Computed values

Within PET-OMAD-S (machine-learned potential), V6RhSi (Pm-3, cubic) is found to have an atomic volume of 12.8 Å^3/atom.

Within HSEsol, MgAg2SnSe4 (I-42m, tetragonal) (biaxial ε_∥ = -0.5%, (100) plane) is found to have an atomic volume of 26.6 Å^3/atom.